amorphous Al2O3 surface with OH at an areal density of 7.2 nm⁻², surface Al atom (bonded to 4 O, and to N of the adsorbate; 1.7 Å below the adsorbate-free surface's top heavy atom) beside intact adsorbed Al(NMe2)3, adsorbed at an areal density of 0.90/nm²
functional: r2SCAN ΔSCF on r2SCAN+rVV10 geometries
remark: its lab check passed, but had no case like this; one small patch, and a learned potential made the glass; the surface is metastable, as it has a lower form; its calibration, in a metal, may not carry over; at best metastable, as a reacted form is lower; a bond of the surface opens
BE(Al 2p3/2) relative to E_vac of the surface prior to adsorption (single-line experimental calibration): 79.43 eV